DFT results

We ran PBEsol on HSE06 geometries on the Sc_{Zr}–Ga_{Zr} pair in monoclinic ZrO2 (charge -1, spin 1/2, about C1 symmetry, nucleus: Zr with 7 O at 2.05 to 2.29 Å, 4.75 Å from the atom with the most spin) (remark: this charge is never the stable one) and found that its quadrupole coupling eQVzz/h of ⁹¹Zr is -27.3 MHz and its net spin on the atom (in its Voronoi cell) is 0.001 electrons.

When the Zn_{Hf} defect in ordered Hf0.5Zr0.5O2 (Pc) (polar orthorhombic phase, Hf and Zr in alternate (001) planes, charge -1, spin 1/2, about C1 symmetry, nucleus: Zr with 7 O at 2.01 to 2.28 Å, 2.28 Å from the atom with the most spin) is calculated with HSE06 hybrid DFT (remark: this charge is never the stable one), the quadrupole coupling eQVzz/h of ⁹¹Zr is -36.9 MHz, the field-gradient asymmetry η is 0.47, the net spin on the atom (in its Voronoi cell) is -0.010 electrons, the net s spin on the atom (in its PAW sphere) is -0.002 electrons and the net d spin on the atom (in its PAW sphere) is -0.008 electrons.